Calculated properties

compound, symmetry, system, theory, remark, result
H₃O⁺-mediated Si–O bond hydrolysis in Si(OSiH₃)(OH)₂–OH (SiO₂ cluster model) in aqueous solution, -, "1 M etchant, 3 more waters treated explicitly, associative channel", LC-ωPBE-D3(BJ)/SMD//B3LYP-D4, "this method missed its lab check; probably too high, as the hydronium must stay beside the bond", "Gibbs energy of activation at 25 °C taken as the largest increase from the reactants or any preceding minimum 72.7 kJ/mol; log₁₀(k_TST/s⁻¹) per bond (25 °C, [etchant] = 1 M) 0.1"
"gas-phase abstraction Cu(N,N'-diisopropylacetamidinate) + O → Cu(CH₃CH(CH₃)NC(CH₃)NC(CH₃)CH₃) + OH", -, "iPr-amd: N,N'-diisopropylacetamidinate", transition-state theory with Eckart tunneling on ωB97M-V//ωB97X-D3(BJ), "not checked against measurements; in ωB97M-V at 300 °C it's limited by collisions, so only an upper bound; overstated, as the saddle lies below the reactants; the pair may be trapped as a complex", log10 of the reaction efficiency k/k_coll at 100 °C in the high-pressure limit 0.0; log10 of the reaction efficiency k/k_coll at 200 °C in the high-pressure limit 0.0; log10 of the reaction efficiency k/k_coll at 300 °C in the high-pressure limit 0.0; log10 of the reaction efficiency k/k_coll at 400 °C in the high-pressure limit 0.0
the reaction dmap* → CH3N(CH2)CH2CH(CH3)O* + H* on Al/Cu-terminated θ-CuAl2(101), -, dmap: 1-dimethylamino-2-propoxide, r²SCAN+rVV10//rev-vdW-DF2, not checked against measurements; the surface itself rearranges, reaction energy at infinite separation of the adsorbed species 0.41 eV
Ge–Si bond oxidation in Ge(SiH₃)(OH)₂-SiH₃ (SiGe model cluster) by aqueous HO₂⁻, -, "additional explicit waters: none, etchant: 1 mol/L, oxidation mechanism: stepwise", DLPNO-CCSD(T)/CBS//B3LYP-D4 plus ωB97M-V/SMD solvation, "this method missed its lab check; with so few waters the separated reactants lie too high, so the etchant seems too reactive", Gibbs free energy of the first transition state (Si-O bond formation) relative to the separated reactants at 25 °C 3.8 kJ/mol
orthorhombic ZrSi₂, "Cmcm, orthorhombic", "free-standing (001) slab, 1.83 nm thick,, number of atomic layers: 10, T: 300 K, transport axis: [100]", r²SCAN, not checked against measurements, "ballistic conductance normalised to width 5.85 G₀/nm; ballistic electrical conductance divided by cross-section area 0.247 ×10¹⁵ S/m²; ballistic conductance per area normalized to the bulk value 0.746; relative conductivity σ/σ_bulk (constant-τ approximation, same τ for both) 0.465"
monoclinic Ga₂O₃, -, "tin dopant on a gallium site complexed with a calcium dopant on a gallium site, charge +1, spin 1/2, on the Ga site with 6 O at a mean 2.00 Å and the Ga site with 6 O at a mean 2.00 Å, about C1 symmetry, nucleus: O with 2 Ga at 1.90 to 2.06 Å and 1 Ca at 2.30 Å, with the most spin", r²SCAN on HSE06 geometries, in a test radical the isotropic part was over 25% off the all-electron value, "isotropic hyperfine interaction with the oxygen-17 nucleus -90.6 MHz; axial component of the ¹⁷O hyperfine tensor, (A∥ − A_iso)/2 -106 MHz"
the second transition state in the aqueous cleavage of the Sn-O bond of SnF3-OSn(OH)3 (a cluster model of SnO2) by HF, -, "3 further explicit waters, etchant at 1 mol/L, a path on which the metal first binds the new group; at this point: Sn-O breaks", B3LYP-D4/C-PCM, -, Sn-O bond distance (bond to the leaving group) 3.465 Å; magnitude of the imaginary frequency ν‡ 51 cm⁻¹
cubic Al₃GaP₄, "P4̄3m, cubic", "manganese interstitial, ordered structure, atoms exchanged with the bulk elements", HSE06, a lower state may be missing; a hybrid suits this metal reservoir poorly; not checked against measurements, energy of defect formation with the Fermi level at the gap centre 0.90 eV; most stable charge state with the Fermi level at midgap 2 e; E_form at the VBM (q = +2) -1.41 eV; E_form at the VBM (q = +1) 0.03 eV; E_form at the VBM (q = 0) 2.08 eV
an O vacancy near the interface of amorphous Al2O3 on SnO(001), -, "0.8 Å into the amorphous Al2O3 from interface 2, at a site bonded to 2 Al, Fermi level at the VBM of SnO, against O2 molecules", r²SCAN+rVV10, one site in one model; includes a wider rearrangement of the stack; not converged with the cell's size; a lower structure may be missing; not checked against measurements, E^f (q = +2) 6.59 eV
SiH₂I₂* dissociation into SiHI₂* and H* on Si-terminated Mo₃Si(110) with 7.4 preadsorbed Br atoms per nm², -, lateral cell area: 1.35 nm², optB88-vdW//rev-vdW-DF2, "the same calculation in rev-vdW-DF2 missed its lab check on clean surfaces' barriers; the layer rearranges into a higher form than its reference, and a lower one may exist; only an estimate, as no saddle converged", activation barrier relative to the adsorbed reactant 1.13 eV
α-quartz GeO2, P3121, "Hf on Ge's site, net spin 1 μB at charge +1 and 0 μB at charge 0", HSE06 + one-dimensional multiphonon theory, "from an extrapolated curve; such values missed their lab check badly, and real capture can be far faster", "hole capture cross section by direct multiphonon emission at 300 K for the defect in charge state 0 2e-17 cm²; hole capture cross section by direct multiphonon emission at 150 K for the defect in charge state 0 1.5e-18 cm²; hole capture cross section by direct multiphonon emission at 450 K for the defect in charge state 0 6.9e-17 cm²; direct multiphonon rate coefficient for hole capture at T = 300 K into the defect with initial charge q = 0 7.3e-11 cm³/s; thermal activation energy of σ_p near 300 K, hole capture by the defect in charge state 0 0.09 eV"
cubic InP, "F4̄3m, cubic", "phosphorus-on-indium antisite defect complexed with a beryllium dopant on an indium site, charge -1, atom: P with 3 In at 2.49 to 2.51 Å and 1 P at 2.85 Å, 2.9 Å from the defect", r²SCAN, -, net Bader charge on P in the ground state -0.74 e; P Bader charge variation ΔQ with respect to the perfect lattice 0.08 e
low-density a-InGaZnO₄ model with ρ = 5.53 g·cm⁻³, -, "Zn atom (bonded to 4 O; 2.45 Å from the defect) at an O vacancy with one H 4.3 Å away (charge +1; as H on metal; the missing O was bonded to 3 Ga and 1 Zn; the metals nearest to the vacant site are Ga at 2.1 Å, Zn at 2.2 Å, Ga at 2.4 Å, Ga at 2.5 Å and Ga at 3.1 Å)", r²SCAN, such values missed their lab check; a learned potential made the glass; the structure isn't a minimum in HSE06, ⁶⁷Zn quadrupole coupling constant (C_Q) 20.4 MHz; asymmetry parameter of the nuclear quadrupole interaction 0.26
alpha-MoO3, Pnma, B on Mo's site, r²SCAN+rVV10, the spin is unsure, "no. of unpaired e⁻ (charge +2) 1; no. of unpaired e⁻ (charge +1) 2; no. of unpaired e⁻ (charge 0) 1; no. of unpaired e⁻ (charge -1) 0.0; no. of unpaired e⁻ (charge -3) 0.0; m_loc(B), q = +2, PAW-sphere projection 0.00 μ_B"
wurtzite GaN, P63mc, "Ge on Ga's site next to interstitial F, charge +1, spin 1/2, about C1 symmetry, nucleus: Ga with 4 N at 1.94 to 2.00 Å, 1.94 Å from the atom with the most spin", DD-PBE0 on HSE06 geometries, this charge is never the stable one, ⁶⁹Ga quadrupole coupling constant -17.9 MHz; Voronoi spin population of the atom -0.006 electrons
periclase (MgO), -, "copper interstitial, defect charge +2, spin moment 1 μ_B, 1×10²⁰ defects per cm³, phonon-electron scattering not included", PBEsol (partly with r²SCAN force constants) + T-matrix and Boltzmann transport, "the same calculation in r2SCAN missed its lab check on dopants that give free carriers; the defect's scattering is probably a little low; leaves out scattering by the defect's spin or reorientation; may not be converged in the phonon mesh; rough, as an atom is too loosely held to be harmonic; sensitive to a small gap between the defect's levels", lattice thermal conductivity κ_L at 300 K with the defect modeled as a massless force-constant perturbation 30.5 W/(m K)
ScF₃(100) (5-fold-coordinated site), -, "ligand transfer F* + SiHCl(CH3)2 → Cl* + SiHF(CH3)2, which hands Cl to a top Sc atom (originally bonded to 5 F), A = 1.62 nm² per surface cell", r²SCAN+rVV10, not checked against measurements, "ΔE_ads before reaction (negative if bound) -1.03 eV; E_rxn, isolated reactants to isolated products -0.35 eV; energy change from the separated reactants to the products as adsorbed, desorption not included -1.09 eV; desorption energy of the volatile product 0.74 eV"
hexagonal ZrB₂, "P6/mmm, hexagonal", "Y solute, rich limits from the elemental reference phases or the onset of spontaneous vacancy formation, neglecting secondary compound phases", PBEsol on r²SCAN geometries, the same calculation in r2SCAN missed its lab check; may not be converged with the cell's size; this route is in doubt, "equilibrium activation energy for diffusion by the Zr vacancy mechanism, relative to its most stable site (Zr-rich limit) 11.97 eV; equilibrium activation energy Q for diffusion via Zr vacancies in the B-rich limit, measured from its lowest-energy site 8.73 eV"
"Si(NHSiH₃)(NH₂)₂-NH₂ + HO₂⁻ (O-O intact) in aqueous solution, Si-N bond cleavage (silicon nitride cluster model)", -, "1 M etchant, 3 more waters treated explicitly, associative channel", r²SCAN-D4/SMD//B3LYP-D4, this method missed its lab check; the change with temperature is unreliable; ωB97M-V's Si-N barriers are far below those from measured etch rates, "log₁₀(k_TST/s⁻¹) per bond (80 °C, [etchant] = 1 M) 6.1"
cubic Y2O3, Ia-3, "Hf on Y's site next to Hf on Y's site, charge -1, spin 1/2, on the Y site with 6 O at a mean 2.28 Å and the Y site with 6 O at a mean 2.28 Å, about C1 symmetry, nucleus: Y with 6 O at 2.27 to 2.39 Å, with the most spin", r²SCAN on HSE06 geometries, "hardly checked against measurements for such a metal; the orbital term is left out, and may be large; the isotropic part lacks core polarization", ⁸⁹Y Fermi contact coupling a_iso -33.9 MHz; ⁸⁹Y dipolar hyperfine coupling constant T (A∥ = A_iso + 2T) -4.09 MHz
amorphous indium gallium oxide with an atomic In:Ga ratio of 3:1, -, "In atom (with a share of the trapped electrons; neighbours O at 2.08, 2.12, 2.17, 2.26 and 2.28 Å; nearest metal In at 2.71 Å; 2.68 Å from the defect) at interstitial H (charge -1; as a hydroxyl; nearest metals In at 2.4 Å, Ga at 2.6 Å, In at 2.6 Å, In at 2.7 Å and In at 2.8 Å)", r²SCAN, "not checked against measurements; a learned potential made the glass; it may ionize in a larger cell; metals trap two of the electrons, and in HSE06 such forms are almost never as stable as charge +1; without the cell's charged background, about 0.2 eV higher per unit of positive charge; with the core hole its sign may differ", "In 1s BE shift (initial state only) vs. mean In BE of the defect-free film -0.22 eV; In 1s binding energy shift without final-state effects, relative to the same atom in the absence of the defect 0.14 eV"
wurtzite AlN, P63mc, "Cl on N's site, net spin 1 μB at charge +1 and 0 μB at charge 0, in a metastable form at charge 0", HISS, "such barriers missed their lab check, and real ones can be far lower", "classical electron trapping barrier from configuration-coordinate potential energy curves, defect charge +1 before capture 0.03 eV; non-radiative electron-capture barrier by Marcus theory, starting from charge state +1 0.03 eV"
gaseous AlBr3(py), -, name: tribromo(pyridine)aluminium, binary-encounter-Bethe (BEB) theory on G0W0 levels//ωB97X-D3(BJ), not checked against measurements, total electron-impact ionization cross section at 70 eV 28.4 Å²; total electron-impact ionization cross section at 100 eV 26.9 Å²; total electron-impact ionization cross section at 200 eV 20.5 Å²; total electron-impact ionization cross section at 500 eV 11.7 Å²; total electron-impact ionization cross section at 1000 eV 6.99 Å²
CuInP₂S₆-type CuInP₂Se₆ monolayer, -, "at -1% biaxial strain, uniform polarization reversal at fixed lattice, starting with the dipole pointing up, s is the path length over all atoms", r²SCAN+rVV10, not checked against measurements, mobile-ion displacement above the layer middle at s = 0.28 Å 1.03 Å; mobile-ion displacement above the layer middle at s = 0.55 Å 0.77 Å; mobile-ion displacement above the layer middle at s = 0.83 Å 0.51 Å; mobile-ion displacement above the layer middle at s = 1.1 Å 0.27 Å; mobile-ion displacement above the layer middle at s = 1.39 Å 0.00 Å